Calculated properties

NpSb (Fm-3m), (001) surface, 15.3 Å film by r2SCAN meta-GGA -> total magnetic moment per atom 2.00 Bohr magnetons per atom
MgHgO2 (C2/c) by r2SCAN meta-GGA -> average electron effective mass 0.49 m_0